Simulation summary

compound, symmetry, system, theory, electronic density of states near the Fermi level (within about 0.4 eV) [states/eV per atom], defect pairing energy (negative when pairing is favourable) [eV]
hexagonal Sc₄B₇C, P6/mmm, widely separated impurity pair, r2SCAN meta-GGA, 0.262, -0.080